Calculated properties

[DFT (LDA)] Rh₂Ta (Cmcm), (001)-oriented surface, 3.9 Å thick film (remark: doubtful: it includes the strain energy of another functional's geometry): surface energy per unit area = 3.13 J/m^2
[rigid-ion Morse (force field)] ZnO (I4cm), (110) surface, 4.5 Å film: surface energy per unit area = 1.02 J/m^2
[HISS] CoIr₂Sc₃ (P3̄m1), (101̄0)-oriented surface, 7.7 Å thick film (remark: doubtful: it includes the strain energy of another functional's geometry): surface energy per unit area = 2.25 J/m^2
[r2SCAN+rVV10] CrFeSb4 (P2/m), (110) surface, 11.1 Å film (remark: doubtful: it includes the strain energy of another functional's geometry): surface energy per unit area = 0.83 J/m^2
[DFT-PBEsol] InMg₅Rh₄ (P4/mmm), (110)-oriented surface, 6.6 Å thick film: surface energy per unit area = 1.51 J/m^2
[DFT-PBEsol] SrCo2Ga5 (Immm), (100) surface, 7.9 Å film: surface energy per unit area = 1.31 J/m^2
[DFT-PBEsol] NNbZr (P4/nmm), (100)-oriented surface, 4.9 Å thick film: surface energy per unit area = 2.52 J/m^2
[r2SCAN+rVV10+SOC] F₇SrTa (P2₁/m), (010)-oriented surface, 10.8 Å thick film: surface energy per unit area = 0.44 J/m^2